- cubic Zr6Pt7Al16 (Fm-3m): r2SCAN bulk resistivity at room temperature 66 μΩ-cm
- tetragonal TbScGe (I4/mmm): r2SCAN root-mean-square displacement of terbium along the c axis at 298 K 0.073 Å, rms displacement of Tb perpendicular to c at 298 K 0.086 Å, root-mean-square displacement of scandium along the c axis at 298 K 0.099 Å, rms displacement of Sc perpendicular to c at 298 K 0.087 Å, root-mean-square displacement of germanium along the c axis at 298 K 0.078 Å, rms displacement of Ge perpendicular to c at 298 K 0.083 Å
- tetragonal SrAu2S4 (I41/a), at 300 K: r2SCAN frequency at 50% cumulative lattice thermal conductivity for 100 nm grains 44 cm^-1, frequency at 90% cumulative lattice thermal conductivity for 100 nm grains 100 cm^-1
- monoclinic Ni2Si(P2O7)2 (C2/c), at 300 K: r2SCAN+U frequency at 50% cumulative lattice thermal conductivity for 100 nm grains 80 cm^-1, frequency at 90% cumulative lattice thermal conductivity for 100 nm grains 279 cm^-1
- cubic BiIrTe (P213), holes: r2SCAN+SOC (remark: The undoped crystal's own electrons and holes change the coefficient by 10 μV/K or more up to 10¹⁸ per cm³ at 600 K and up to 10¹⁹ at 900 K, and the second set's often at heavier doping and lower temperature too. Those values hang on the gap, and on giving electrons and holes the same relaxation time. r2SCAN usually makes a gap too narrow. HSE06 gives these bands a gap of 0.86 eV) peak thermoelectric power factor per relaxation time at 300 K 14 ×10¹⁰ W/(m K² s), peak thermoelectric power factor per relaxation time at 600 K 37 ×10¹⁰ W/(m K² s), peak thermoelectric power factor per relaxation time at 900 K 52 ×10¹⁰ W/(m K² s)
- orthorhombic Sm2SiO4Se (Pbcm), at 600 K: r2SCAN median phonon mean free path for heat conduction 5.7 nm, median group velocity vg of the heat carriers 2.1 km/s, median relaxation time of heat-carrying phonons 3.0 ps
- tetragonal Cd2TeS (I-42d): r2SCAN+SOC equilibrium electron-hole pair density of the undoped crystal at 600 K 3e+14 per cm³, equilibrium electron-hole pair density of the undoped crystal at 900 K 2.4e+16 per cm³
- rhombohedral TlHoTe2 (R-3m): HSE06 optical permittivity ε_opt 8.70, refractive index 2.95, birefringence magnitude 0.109, below-gap reflectance 0.244, αel 23.1 Å³ per formula unit
- cubic Ga3AlSb4 (P-43m): r2SCAN (remark: signs depend on the cell's orientation) second-order nonlinear coefficient d14 231 pm/V
- melilite-type Ba2CoGe2O7: r2SCAN+U dω/dP of the highest-frequency phonon 9.2 cm-1/GPa, Grüneisen parameter γi of the highest-wavenumber mode 0.90, smallest Gruneisen parameter of phonon modes at 50 cm-1 and above 0.14, elastic bulk modulus 83 GPa
- Y2Cl3 (C2/m), at 300 K: r2SCAN+rVV10 cubic anharmonic force as a percentage of the harmonic force at classical thermal displacements 20, 100 × τ_4ph⁻¹/τ_total⁻¹ for heat-carrying modes 6, tunnelling contribution as a percentage of thermal conductivity 3
- TiAl3-type TaGa3, conduction electrons: HSE06+SOC 300 K Seebeck coefficient when doped to 1e+18 carriers per cubic centimeter -10 uV/K, 300 K Seebeck coefficient when doped to 1e+19 carriers per cubic centimeter -10 uV/K, 300 K Seebeck coefficient when doped to 1e+20 carriers per cubic centimeter -10 uV/K, 300 K Seebeck coefficient when doped to 1e+21 carriers per cubic centimeter -17 uV/K